- vacant O site in amorphous InGaZnO4, simulation cell of 168 atoms, sample ID 7: HSE06 (relaxed in HSE06) (remark: a learned potential made the glass; not checked against measurements; the RPA puts such levels lower in energy) trap depth below EC of the (+2/0) level, with the energetically preferred site taken for each charge -0.21 eV
- SiO2 on Si(001), O atom (bonded to 1 P at 1.61 Å and 1 Si at 1.61 Å with an angle of 173°; bonded to the added P; 3.8 Å into the amorphous SiO2 from the interface) at a Si dangling bond (backed by three O) with P in place of the Si (charge 0; 3.1 Å into the amorphous SiO2 from the interface) in a stack: r²SCAN ΔSCF on HSE06 geometries (remark: atoms' shifts narrowly missed their lab check; one small model of the interface) oxygen 1s binding energy minus its average over the interior of the amorphous SiO2 lacking the defect -0.13 eV